Computed values

We ran Boltzmann transport at a constant relaxation time (r2SCAN's bands fitted to HSE06's, with spin-orbit coupling) on Al₄HfC₄ [P3̄m1, #164] (temperature: 300, bands: hse06, doping: 20) and found that its constant-relaxation-time thermoelectric power for 10²⁰ holes/cm³ at 300 K is 236 uV/K, its inertial (conductivity) effective mass at 300 K with 10²⁰ holes/cm³ is 1.46 m_0, its complexity factor Nv*K* at a hole doping level of 10²⁰ cm⁻³ and T = 300 K is 2.7, its peak thermoelectric power factor (PF) for holes at 300 K with a constant relaxation time of 10 fs is 14.0 μW/(cm K²), its maximum p-type power factor along the best axis at 300 K (τ = 10 fs) is 15.9 μW/(cm K²) and its thermoelectric power factor (PF) anisotropy ratio, best/worst axis, with hole doping optimised for the best axis (T = 300 K) is 1.6.